Simulation summary

crystal; space group; case; functional; remark; result
clean Si(111)-(2×2) adatom reconstruction; -; "reaction P(SiH3)3(g) → P(SiH3)2* + SiH3* (dissociative adsorption; P(SiH3)2 goes to the Si adatom and SiH3 to the Si rest atom) at an adatom and the nearest rest atom (bare Si and bare Si), 1.54 nm² cell"; r2SCAN+rVV10; not checked against measurements; energy of the product relative to the separated reactants -2.43 eV
gas-phase dissociative ionization e⁻ + SbH2(NEt2) → SbH2⁺ + NEt2 + 2 e⁻; -; -; B2GP-PLYP-D3(BJ)//ωB97X-D3(BJ); not checked against measurements; thermochemical threshold at 0 K 10.63 eV
CuAl2; I4/mcm; randomly placed P atoms on Al sites, 11.9 per 100 lattice sites, or 18% of the Al sites; PBEsol; "many defects may have changed form on relaxing; not fully relaxed"; density of states at the Fermi level 0.29 states/(eV atom)
amorphous oxide with a metal composition of In:Ga:Zn = 1:1:2; -; "In atom (with a share of the trapped electrons; neighbours O at 2.11, 2.12, 2.25 and 2.44 Å; nearest metal Ga at 2.67 Å; 4.56 Å from the defect) at interstitial H (charge -1; as a hydroxyl; nearest metals Zn at 2.5 Å, Zn at 2.6 Å, Zn at 2.6 Å, Zn at 2.6 Å and In at 2.7 Å)"; r2SCAN ΔSCF; "not checked against measurements; a learned potential made the glass; it may ionize in a larger cell; metals trap two of the electrons, and in HSE06 such forms are almost never as stable as charge +1; includes a lasting rearrangement of the glass; without the cell's charged background, about 0.2 eV higher per unit of positive charge"; ΔEB(In 3d) with respect to the pristine-film In average -0.30 eV
carbon interstitial close to the SiO2/Si3N4 interface; -; 1.3 Å into the amorphous SiO2 from interface 2, bonded to 1 N + 1 O + 1 Si at charge +2, bonded to 1 O + 2 Si at charge -2, Fermi level at the VBM of amorphous Si3N4, against graphite; r²SCAN; "one site in one model; the defect moves or rebonds away from this site; not checked against measurements"; formation energy for a defect charge of 0 2.69 eV
bare Ru(0001); -; O atom (bonded to C) of intact adsorbed COS, coverage 0.99 per nm²; r2SCAN on r2SCAN+rVV10 geometries; at best metastable, as a reacted form is lower; "ground-state q_Bader(O) -1.08 e; QTAIM charge of O in the presence of the core hole, including the hole's charge -0.71 e; Bader electrons gained by the adsorbate upon core-hole creation (overestimates the charge transfer) 0.82"
tetragonal (P42/nmc) ZrO2:Sc with Sc at a cation-site fraction of 12.5% and compensating V_O at an O-site fraction of 3.12%; -; clamped to the polar phase's (111) plane at 0% biaxial strain, in its own lowest orientation, one quasi-random Zr28Sc4O62 cell; r2SCAN+rVV10; -; "average Bader charge of Sc 2.12 e; average Bader charge of Zr 2.69 e; average Bader charge of O -1.35 e"
a shorted capacitor of wurtzite ZnO (0001) between Zr-ended ZrN(111) electrodes; -; 8 cation planes thick, rock-salt ZrN strained to fit the film, single domain, planes counted from the interface that the polarization points away from; r2SCAN+rVV10; "not checked against measurements; an interface reacted"; "plane-resolved DOS at E = EF in cation plane no. 7 0.041 per eV per cation; plane-resolved DOS at E = EF in cation plane no. 8 0.15 per eV per cation"